Relaxed structures from a DFT study of Au on B's site at the As core of the 90° Shockley partial in BAs (F-43m)

They can include metastable forms and reference structures, such as a clean host or a free molecule. Learned potentials proposed many of the starting structures, and made any amorphous part.

The host alone in the dipole's cell (288 As and 288 B atoms), relaxed in r2SCAN:
576
Lattice="16.5858 -16.6472 0.0114 18.557 16.6472 -0.0169 0 0 13.5337" pbc="T T T"
As 17.329 -14.205 0.022
B 19.242 -13.496 0.022
As 13.288 -11.441 0.016
As 19.154 -11.424 0.016
B 15.24 -10.738 0.017
B 21.071 -10.704 0.01
As 9.282 -8.678 0.016
As 15.205 -8.656 0.013
As 21.042 -8.651 0.008
B 17.163 -7.966 0.012
As 17.181 -5.89 0.012
As 22.988 -5.917 0.003
B 24.933 -5.26 0.02
B 7.257 -5.17 0.009
B 13.265 -5.175 0.008
B 19.144 -5.203 0.009
As 24.965 -3.21 0.03
As 7.19 -3.078 0.002
As 13.343 -3.088 0.009
As 19.225 -3.129 0.009
B 3.214 -2.429 0.023
B 15.357 -2.415 0.009
B 21.197 -2.449 0.001
As 15.574 -0.341 0.023
B 0.986 0.355 0.032
B 17.559 0.351 0.004
As 17.792 2.423 0.009
As 29.998 2.377 0.016
As 6.492 2.487 0.005
As 12.063 2.553 0.023
B 25.823 3.015 0.035
B 19.782 3.118 0.006
B 31.939 3.129 0.01
B 14 3.177 0.009
As 25.848 5.134 0.016
As 14.076 5.227 0.009
As 19.888 5.193 0.006
B 27.84 5.846 0.004
B 16.019 5.903 0.005
B 21.871 5.875 0.009
As 10.251 7.976 -0.007
As 16.052 7.963 0.006
As 21.905 7.962 0.006
B 12.19 8.637 0.015
B 17.993 8.66 0.003
B 23.874 8.655 0.01
As 12.182 10.676 0.031
As 17.976 10.731 0.001
As 23.859 10.752 0.003
B 14.104 11.373 -0.004
B 19.913 11.432 0.001
As 19.837 13.509 0
B 15.941 14.179 -0.007
B 26.906 -2.583 0.108
As 2.989 -0.339 0.064
B 6.743 0.393 0.077
B 11.605 0.57 0.296
As 27.212 -0.588 0.41
B 9.952 0.564 0.991
As 29.49 -0.556 1.545
As 9.327 2.54 1.525
B 10.282 -5.124 1.649
As 10.305 -3.006 1.589
B 7.364 5.967 1.642
As 14.409 -14.214 1.71
B 16.336 -13.5 1.713
As 16.239 -11.428 1.708
As 22.041 -11.398 1.692
B 12.258 -10.782 1.707
B 18.175 -10.731 1.706
As 12.237 -8.67 1.699
As 18.139 -8.66 1.703
As 23.932 -8.65 1.678
B 8.291 -7.963 1.709
B 14.213 -7.969 1.706
B 20.081 -7.963 1.7
B 25.875 -8.004 1.695
As 25.874 -5.976 1.705
As 14.231 -5.874 1.706
As 20.096 -5.899 1.7
As 8.291 -5.837 1.696
B 16.214 -5.194 1.705
B 22.046 -5.219 1.696
As 22.112 -3.153 1.698
As 4.243 -3.103 1.717
As 16.295 -3.114 1.708
B 29.702 -2.582 1.696
B 24.064 -2.492 1.714
B 6.199 -2.365 1.729
B 12.388 -2.353 1.682
B 18.285 -2.427 1.7
As 18.481 -0.354 1.691
As 24.237 -0.408 1.682
B 20.484 0.342 1.667
B 33.231 0.347 1.684
B 14.695 0.365 1.725
As 14.899 2.441 1.703
As 20.743 2.411 1.69
As 3.641 2.454 1.706
B 28.872 2.983 1.704
B 16.862 3.126 1.701
B 22.779 3.076 1.692
B 5.518 3.194 1.687
B 11.178 3.306 1.684
As 28.828 5.121 1.695
As 16.964 5.197 1.698
As 22.857 5.167 1.696
As 11.204 5.309 1.692
B 24.859 5.834 1.716
B 13.141 5.935 1.698
B 18.926 5.891 1.697
As 13.159 7.971 1.705
As 18.964 7.967 1.696
As 24.877 7.955 1.702
B 15.089 8.656 1.697
B 20.923 8.663 1.696
As 15.073 10.711 1.697
As 20.909 10.746 1.694
B 16.993 11.418 1.692
B 22.863 11.457 1.695
As 16.92 13.486 1.686
B 18.829 14.2 1.69
As 18.617 16.291 1.697
B 27.804 -5.321 1.754
As 27.799 -3.293 1.798
As 12.729 -0.283 1.767
B 3.964 0.376 1.768
As 26.738 2.314 1.776
As 6.033 -0.266 1.867
B 26.193 0.284 1.938
As 9.846 -0.238 3.027
B 8.35 3.277 3.247
B 9.406 -2.298 3.29
As 32.279 -0.384 3.343
B 23.303 0.305 3.345
B 30.236 0.31 3.316
As 8.331 5.298 3.312
As 17.334 -14.204 3.404
B 19.243 -13.491 3.406
As 13.283 -11.448 3.397
As 19.153 -11.426 3.398
B 15.238 -10.743 3.397
B 21.073 -10.721 3.391
As 9.28 -8.681 3.398
As 15.204 -8.661 3.395
As 21.039 -8.665 3.39
B 11.251 -7.953 3.386
B 17.163 -7.97 3.394
B 22.97 -7.982 3.376
As 17.182 -5.894 3.393
As 22.973 -5.943 3.386
As 11.258 -5.833 3.369
B 24.914 -5.317 3.391
B 13.254 -5.159 3.398
B 19.143 -5.203 3.391
B 7.309 -5.109 3.397
As 24.929 -3.299 3.397
As 30.641 -3.209 3.408
As 13.31 -3.063 3.407
As 19.223 -3.132 3.389
As 7.297 -2.973 3.392
B 3.197 -2.433 3.4
B 15.341 -2.408 3.404
B 21.187 -2.446 3.386
As 21.35 -0.371 3.371
As 2.971 -0.341 3.415
As 15.554 -0.334 3.439
B 0.994 0.357 3.391
B 11.79 0.395 3.442
B 17.565 0.352 3.409
As 17.797 2.425 3.392
As 23.714 2.364 3.414
As 29.967 2.385 3.377
As 12.026 2.481 3.372
As 6.469 2.557 3.393
B 13.975 3.142 3.391
B 19.79 3.116 3.385
B 31.927 3.118 3.377
As 25.843 5.128 3.434
As 14.063 5.208 3.389
As 19.893 5.195 3.386
B 27.839 5.839 3.395
B 16.011 5.89 3.389
B 21.878 5.879 3.387
B 10.25 5.969 3.376
As 10.251 7.993 3.388
As 16.047 7.954 3.387
As 21.914 7.971 3.385
B 12.194 8.637 3.401
B 17.988 8.654 3.387
B 23.89 8.673 3.39
As 12.189 10.669 3.421
As 17.972 10.726 3.384
As 23.886 10.785 3.384
B 14.102 11.383 3.396
B 19.908 11.427 3.384
As 19.829 13.502 3.38
B 15.939 14.18 3.376
B 26.826 -2.594 3.506
B 25.813 3.008 3.477
B 6.924 0.561 3.693
As 26.515 -0.592 3.81
B 8.569 0.556 4.401
As 24.225 -0.565 4.929
As 9.188 2.521 4.926
As 10.292 -3.006 5.04
B 33.221 0.346 5.047
B 7.371 5.954 5.03
As 14.394 -14.217 5.089
B 16.328 -13.507 5.094
As 16.234 -11.433 5.091
As 22.038 -11.39 5.091
B 12.282 -10.749 5.088
B 18.171 -10.736 5.09
As 12.253 -8.654 5.079
As 18.134 -8.665 5.087
As 23.937 -8.653 5.065
B 8.289 -7.967 5.09
B 14.222 -7.96 5.085
B 20.075 -7.973 5.082
B 25.873 -7.987 5.088
As 25.873 -5.957 5.097
As 14.239 -5.873 5.083
As 20.087 -5.912 5.083
As 8.29 -5.844 5.085
B 27.808 -5.306 5.124
B 16.22 -5.194 5.085
B 22.031 -5.242 5.077
B 10.275 -5.125 5.066
As 22.081 -3.193 5.078
As 4.223 -3.122 5.084
As 16.305 -3.117 5.086
B 24.022 -2.578 5.074
B 29.661 -2.506 5.087
B 6.158 -2.369 5.082
B 18.293 -2.426 5.083
B 12.339 -2.348 5.12
As 18.493 -0.352 5.091
As 29.48 -0.412 5.056
B 20.473 0.347 5.071
B 3.845 0.371 5.12
B 14.579 0.371 5.145
As 14.884 2.44 5.091
As 20.73 2.418 5.083
As 3.638 2.46 5.088
B 16.858 3.121 5.082
B 22.748 3.098 5.084
B 28.954 3.087 5.096
B 5.522 3.213 5.09
B 11.128 3.176 5.059
As 11.175 5.235 5.063
As 16.962 5.196 5.081
As 22.847 5.181 5.084
As 28.879 5.175 5.083
B 13.12 5.9 5.081
B 18.926 5.887 5.079
B 24.845 5.857 5.1
As 13.147 7.949 5.088
As 18.964 7.963 5.078
As 24.872 7.965 5.086
B 15.084 8.638 5.079
B 20.922 8.656 5.078
As 15.074 10.692 5.078
As 20.905 10.738 5.074
B 16.992 11.416 5.075
B 22.856 11.443 5.074
As 16.923 13.489 5.07
B 18.836 14.2 5.072
As 18.631 16.292 5.06
As 27.798 -3.275 5.159
As 5.798 -0.287 5.172
As 12.498 -0.259 5.241
As 26.987 2.348 5.165
B 27.529 0.307 5.326
As 8.675 -0.267 6.405
B 9.136 -2.329 6.664
As 21.429 -0.379 6.729
As 32.356 -0.376 6.749
B 23.482 0.306 6.701
B 30.413 0.306 6.716
As 23.753 2.373 6.745
B 8.347 3.256 6.66
As 8.322 5.283 6.716
As 17.329 -14.205 6.789
B 19.242 -13.496 6.789
As 13.288 -11.441 6.783
As 19.154 -11.424 6.782
B 15.24 -10.737 6.784
B 21.071 -10.704 6.777
As 9.282 -8.677 6.783
As 15.205 -8.656 6.78
As 21.042 -8.651 6.775
B 11.256 -7.963 6.768
B 17.163 -7.966 6.779
B 22.978 -7.965 6.76
As 11.272 -5.855 6.75
As 17.181 -5.89 6.779
As 22.988 -5.917 6.77
B 24.933 -5.26 6.787
B 7.257 -5.17 6.776
B 13.265 -5.175 6.775
B 19.144 -5.203 6.775
As 24.965 -3.21 6.797
As 30.642 -3.225 6.762
As 7.19 -3.078 6.769
As 13.343 -3.088 6.776
As 19.225 -3.129 6.776
B 3.214 -2.429 6.79
B 15.357 -2.415 6.776
B 21.197 -2.449 6.767
As 2.989 -0.339 6.831
As 15.574 -0.341 6.79
B 0.986 0.355 6.799
B 6.743 0.393 6.843
B 17.559 0.351 6.771
As 17.792 2.423 6.776
As 29.998 2.377 6.783
As 6.492 2.487 6.772
As 12.063 2.553 6.79
B 25.823 3.015 6.802
B 19.782 3.118 6.773
B 31.939 3.129 6.777
B 14 3.177 6.776
As 25.848 5.134 6.783
As 14.076 5.227 6.776
As 19.888 5.193 6.773
B 27.84 5.846 6.771
B 10.249 5.946 6.752
B 16.019 5.903 6.772
B 21.871 5.875 6.775
As 10.251 7.976 6.76
As 16.052 7.963 6.773
As 21.905 7.962 6.773
B 12.19 8.637 6.781
B 17.993 8.66 6.769
B 23.874 8.655 6.777
As 12.183 10.676 6.798
As 17.976 10.731 6.768
As 23.859 10.752 6.77
B 14.104 11.373 6.763
B 19.913 11.432 6.768
As 19.837 13.509 6.767
B 15.941 14.179 6.76
B 26.907 -2.583 6.875
B 11.605 0.57 7.063
As 27.212 -0.588 7.177
B 9.951 0.564 7.758
As 29.49 -0.556 8.312
As 9.327 2.54 8.292
As 23.932 -8.65 8.445
B 10.282 -5.124 8.415
As 10.305 -3.006 8.356
B 12.388 -2.353 8.449
As 24.237 -0.408 8.449
B 20.484 0.342 8.434
B 7.364 5.967 8.409
As 14.409 -14.214 8.477
B 16.336 -13.5 8.48
As 16.239 -11.428 8.475
As 22.041 -11.398 8.459
B 12.258 -10.782 8.474
B 18.175 -10.731 8.473
As 12.237 -8.67 8.466
As 18.139 -8.66 8.469
B 8.291 -7.963 8.476
B 14.213 -7.969 8.473
B 20.081 -7.963 8.467
B 25.875 -8.004 8.462
As 25.874 -5.976 8.472
As 14.231 -5.874 8.473
As 20.096 -5.899 8.467
As 8.291 -5.837 8.463
B 27.804 -5.321 8.521
B 16.214 -5.194 8.472
B 22.046 -5.219 8.463
As 22.112 -3.153 8.464
As 4.243 -3.103 8.484
As 16.295 -3.114 8.475
B 29.702 -2.582 8.463
B 24.064 -2.492 8.481
B 6.199 -2.365 8.496
B 18.285 -2.427 8.467
As 18.481 -0.354 8.458
As 12.729 -0.283 8.534
B 33.231 0.347 8.451
B 3.964 0.376 8.535
B 14.695 0.365 8.492
As 26.738 2.314 8.542
As 14.899 2.441 8.47
As 20.743 2.411 8.457
As 3.641 2.454 8.473
B 28.872 2.983 8.471
B 16.862 3.126 8.468
B 22.779 3.076 8.459
B 5.518 3.194 8.454
B 11.178 3.306 8.451
As 28.828 5.121 8.462
As 16.964 5.197 8.465
As 22.857 5.167 8.463
As 11.204 5.309 8.459
B 24.859 5.834 8.483
B 13.141 5.935 8.465
B 18.926 5.891 8.464
As 13.159 7.971 8.472
As 18.964 7.967 8.463
As 24.877 7.955 8.469
B 15.089 8.656 8.464
B 20.923 8.663 8.462
As 15.073 10.711 8.464
As 20.909 10.746 8.461
B 16.993 11.418 8.459
B 22.863 11.457 8.462
As 16.92 13.486 8.453
B 18.829 14.2 8.457
As 18.617 16.291 8.464
As 27.799 -3.293 8.565
As 6.033 -0.267 8.634
B 26.193 0.284 8.705
As 9.846 -0.238 9.794
B 8.35 3.277 10.014
B 22.97 -7.982 10.143
As 11.258 -5.833 10.135
B 9.406 -2.298 10.057
As 21.35 -0.371 10.138
As 32.279 -0.384 10.11
B 23.303 0.305 10.112
B 30.236 0.311 10.083
As 29.967 2.385 10.143
As 12.026 2.481 10.138
B 31.927 3.118 10.144
As 8.331 5.298 10.079
B 10.25 5.969 10.143
As 19.829 13.502 10.147
B 15.939 14.18 10.143
As 17.334 -14.204 10.171
B 19.243 -13.491 10.173
As 13.283 -11.448 10.163
As 19.153 -11.426 10.165
B 15.238 -10.743 10.164
B 21.073 -10.721 10.158
As 9.28 -8.681 10.165
As 15.204 -8.661 10.162
As 21.039 -8.665 10.157
B 11.251 -7.953 10.153
B 17.163 -7.97 10.161
As 17.182 -5.894 10.16
As 22.973 -5.943 10.153
B 24.914 -5.317 10.158
B 13.254 -5.159 10.165
B 19.143 -5.204 10.158
B 7.309 -5.109 10.164
As 24.929 -3.299 10.164
As 30.641 -3.209 10.174
As 13.31 -3.063 10.174
As 19.223 -3.132 10.156
As 7.297 -2.973 10.159
B 3.197 -2.433 10.167
B 15.341 -2.408 10.171
B 21.187 -2.446 10.153
As 2.971 -0.341 10.182
As 15.554 -0.334 10.206
B 0.995 0.357 10.158
B 11.79 0.395 10.209
B 17.565 0.352 10.175
As 17.797 2.425 10.159
As 23.714 2.364 10.181
As 6.469 2.557 10.16
B 25.813 3.008 10.244
B 13.975 3.142 10.158
B 19.79 3.116 10.152
As 25.843 5.128 10.201
As 14.063 5.208 10.156
As 19.893 5.195 10.153
B 27.839 5.839 10.162
B 16.011 5.89 10.155
B 21.878 5.879 10.153
As 10.251 7.992 10.155
As 16.047 7.954 10.154
As 21.914 7.971 10.152
B 12.194 8.637 10.168
B 17.988 8.654 10.154
B 23.89 8.673 10.156
As 12.189 10.669 10.188
As 17.972 10.726 10.151
As 23.886 10.785 10.15
B 14.102 11.383 10.162
B 19.908 11.427 10.151
B 26.826 -2.594 10.273
B 6.924 0.561 10.46
As 26.515 -0.592 10.577
B 8.569 0.556 11.168
As 24.225 -0.565 11.696
As 9.188 2.521 11.693
As 12.253 -8.654 11.845
As 23.937 -8.653 11.832
B 20.075 -7.973 11.849
As 20.087 -5.912 11.85
B 22.031 -5.242 11.844
B 10.275 -5.125 11.833
As 22.081 -3.193 11.845
As 10.292 -3.006 11.807
B 24.022 -2.578 11.841
B 6.158 -2.369 11.849
B 18.293 -2.426 11.849
As 29.48 -0.412 11.822
B 20.473 0.347 11.838
B 33.221 0.346 11.814
As 20.73 2.418 11.85
B 16.858 3.121 11.849
B 11.128 3.176 11.826
As 11.175 5.235 11.83
As 16.962 5.196 11.848
As 28.879 5.175 11.85
B 13.12 5.9 11.848
B 18.926 5.887 11.846
B 7.371 5.954 11.797
As 18.964 7.963 11.845
B 15.084 8.638 11.846
B 20.922 8.656 11.845
As 15.073 10.692 11.845
As 20.905 10.738 11.841
B 16.992 11.416 11.842
B 22.856 11.443 11.841
As 16.923 13.489 11.837
B 18.836 14.2 11.839
As 18.631 16.292 11.827
As 14.394 -14.217 11.856
B 16.328 -13.507 11.861
As 16.234 -11.433 11.858
As 22.038 -11.39 11.858
B 12.282 -10.749 11.855
B 18.171 -10.736 11.857
As 18.134 -8.665 11.854
B 8.289 -7.967 11.857
B 14.222 -7.96 11.852
B 25.873 -7.987 11.854
As 25.873 -5.957 11.863
As 14.239 -5.873 11.85
As 8.29 -5.844 11.852
B 27.808 -5.306 11.89
B 16.22 -5.194 11.851
As 27.798 -3.275 11.926
As 4.223 -3.122 11.851
As 16.305 -3.117 11.853
B 29.661 -2.506 11.854
B 12.339 -2.348 11.887
As 18.493 -0.352 11.858
As 5.798 -0.287 11.939
B 3.845 0.371 11.887
B 14.579 0.371 11.912
As 26.987 2.348 11.932
As 14.884 2.44 11.858
As 3.638 2.46 11.855
B 22.748 3.098 11.851
B 28.954 3.087 11.863
B 5.522 3.213 11.857
As 22.847 5.181 11.851
B 24.845 5.857 11.867
As 13.147 7.949 11.855
As 24.872 7.965 11.853
As 12.498 -0.259 12.008
B 27.529 0.307 12.092
As 8.675 -0.267 13.172
B 9.136 -2.329 13.431
B 8.347 3.256 13.427
B 11.256 -7.963 13.535
B 22.978 -7.965 13.527
As 11.272 -5.855 13.517
As 30.642 -3.225 13.529
As 21.429 -0.379 13.496
As 32.356 -0.376 13.515
B 23.482 0.305 13.468
B 30.413 0.305 13.483
As 23.753 2.373 13.512
As 8.322 5.283 13.483
B 10.249 5.946 13.519
